When an Al_Ge center in GeSi₃O₈ in P3₂21 is calculated with r2SCAN with HSE06 band edges (remark: further charges may be stable), the charge-state transition level (0/−) referenced to the VBM is 2.47 eV and the charge-state transition level (0/−) under the CBM is 4.50 eV.

When a self-trapped electron in Ag3NSeO3 in R3c is calculated with DFT (r2SCAN) (remark: no self-trapped carrier was found), the polaron self-trapping energy is 0.00 eV.